Simulation summary

When CoNi₈ (I4/mmm) is calculated with r2SCAN, the volume per atom is 10.5 A^3/atom.
We ran r2SCAN on Na6Ba3Zr26N39 (P1) and found that its volume per atom is 14.5 A^3/atom.